Computed values

Formula	Symmetry	System	Method	Remark	Solute-vacancy binding energy (positive if they attract) [eV]
cubic OsAl	Pm-3m	Rh diffusion via vacancies, substitutional on the Al site, paired with V_Al	r2SCAN	not checked against measurements; a lower, disordered structure isn't counted; in the lowest pair an atom of Os has filled the Al vacancy and left its own site empty	0.90